DFT results

We ran DFT (LDA) on an As dopant on a Sb site in orthorhombic Fe1 Pt1 Sb2 Ti2 in Fdd2, No. 43 (substituted fraction x = 1/8) (remark: doubtful: it includes the strain energy of another functional's geometry) and found that its substitution energy is -0.16 eV.
When a neutral Zn antisite on the Cd site (site 2 of 2) in rhombohedral Cd1 O2 Zn1 in R3m, No. 160 (relative to the pure elements, supercell of 32 atoms) is calculated with DFT-HSE06 (remark: doubtful: it includes the strain energy of another functional's geometry), the formation energy is -1.14 eV.